Computed values

DFT-HSE06 predicts that SnGe4SiN8 (space group F-43m) has a formation energy per atom of -0.02 eV atom⁻¹.
r²SCAN+D4 predicts that LiCl (space group P42/mnm) has a formation energy per atom of -2.09 eV atom⁻¹. In the lab, LiCl (Fm-3m) shows a formation enthalpy of -409.9 kJ/mol (298 K).
MACE-MPA-0 (machine-learned potential) gives Al5Ga3Ge4O20 (space group P1) a formation energy per atom of -2.40 eV atom⁻¹.
DFT-HSE06 predicts that AlNiPdRh (space group F-43m) (remark: doubtful: it includes the strain energy of another functional's geometry) has a formation energy per atom of -0.69 eV atom⁻¹.
vdW-DF-cx predicts that Al8LaCa3 (space group R3m) (remark: doubtful: it includes the strain energy of another functional's geometry) has a formation energy per atom of -0.40 eV atom⁻¹.
GAM predicts that In3NiRh2Mg3 (space group P-62m) (remark: doubtful: it includes the strain energy of another functional's geometry) has a formation energy per atom of -0.21 eV atom⁻¹.
DFT-PBEsol gives AlPd2LaMg (space group P4/nmm) a formation energy per atom of -0.74 eV atom⁻¹.
rMS-RPBEl gives CuCN2 (copper(II) cyanamide) (space group Cmcm) (remark: doubtful: it includes the strain energy of another functional's geometry) a formation energy per atom of 0.54 eV atom⁻¹.
DFT-PBEsol predicts that In3Ca2 (space group Fdd2) has a formation energy per atom of -0.45 eV atom⁻¹.
MACE-MPA-0 (machine-learned potential) predicts that CaGeSeO6 (space group P312) has a formation energy per atom of -1.75 eV atom⁻¹.
PET-MAD-S 1.6 (machine-learned potential) gives GaIn4As5 (space group I-4) a formation energy per atom of -0.39 eV atom⁻¹.
DFT-PBEsol predicts that SnAu2BaSb (space group I-4m2) has a formation energy per atom of -0.59 eV atom⁻¹.
r²SCAN+rVV10 predicts that a nanosheet of CoCr3Te8 (space group C2/m) (1 layer) has a formation energy per atom of -0.17 eV atom⁻¹.
MACE-MPA-0 (machine-learned potential) predicts that ScY4La4 (space group I4/mmm) has a formation energy per atom of 0.04 eV atom⁻¹.
DFT-PBEsol gives PrMg3 (space group Fm-3m) (remark: doubtful) a formation energy per atom of -0.05 eV atom⁻¹. In the lab, PrMg3 (Fm-3m) shows a formation enthalpy of -46.7 kJ/mol, or -0.121 eV/atom.
DFT-r2SCAN predicts that Nb5Ta3N6 (space group Amm2) has a formation energy per atom of -1.10 eV atom⁻¹.